HfSiO₄ (hafnium silicate) in I4₁/amd, No. 141, cobalt-on-hafnium substitution (Co(Hf)), N↑ − N↓ equivalent to 6 μB at q = +1 and 5 μB at q = 0 by DD-r2SCAN (remark: the same atoms are lower as another defect; the spin is unsure; such values missed their lab check) => effective phonon energy (charge +1, along the +1/0 configuration coordinate) 30 meV, relaxation energy (charge 0, from the geometry of charge +1) 1.48 eV, Huang Rhys factor (charge 0, from the geometry of charge +1) 37, effective phonon energy (charge 0, along the +1/0 configuration coordinate) 34 meV, emission width at 0 K (electron capture at charge +1) 0.58 eV